Simulation summary

SiBrI adsorbed on Si-terminated C49-TiSi2(021) (axes a < c < b) was studied in rev-vdW-DF2, where its shortest Si(adsorbate)–Si(surface) bond length equals 2.35 Å, its shortest interfacial Si–Ti bond, adsorbate Si to surface Ti equals 2.50 Å, its shortest interfacial I–Si bond, adsorbate I to surface Si equals 2.66 Å, its shortest interfacial I–Ti bond, adsorbate I to surface Ti equals 2.99 Å, its adsorbate Br–Si bond length equals 2.25 Å and its adsorbate Si–I bond length equals 2.94 Å.
Within rev-vdW-DF2, SiH$_2$I adsorbed on the Si-terminated (112) surface of tetragonal MoSi$_2$ is found to have a shortest Si(adsorbate)–Si(surface) bond length of 2.35 Å, an adsorbate Si–H bond length of 1.50 Å and an adsorbate Si–I bond length of 2.49 Å.